Computed values

NbTi₂O₆ in P3̄1m by PBEsol -> magnetic moment 0.0 Bohr magnetons per atom